First-principles data

| crystal | case | method | remark | quadrupole coupling C_Q of ⁶⁷Zn [MHz] |
|---|---|---|---|---|
| amorphous InGaZnO4 of low density (4.75 g/cm³) | Zn atom (bonded to 4 O at 1.92 to 2.01 Å), defect-free, quenched sample 6 | HSE06 on r²SCAN geometries | such values missed their lab check; a learned potential made the glass | 24.8 |